compound, space group, system, theory, result
(101) tetragonal Al2 Ge1 Te1 surface, I-42d, "outermost layer a half-occupied layer of Al, subsurface Te, from the bulk band edges", r²SCAN+rVV10, ionization potential (IP) 4.9 eV
(210) orthorhombic Ca1 O6 Sr1 Ti2 surface, Pmc21, "outermost layer O, subsurface O and O, from the bulk band edges", r2SCAN, electron affinity χ 4.0 eV
triclinic Ag1 F8 Ge1 H2, P-1, -, r²SCAN+rVV10, net spin moment 0.0 μ_B/atom
monoclinic Ag6 O20 Te4 W3, C2/c, "nitrogen atom occupying an oxygen lattice site (N_O), at (0.23, 0.41, 0.45), Wyckoff 8f", DD-RSH-CAM, (-/+) transition level above the valence band 1.52 eV; (-/+) transition level below the conduction band 3.47 eV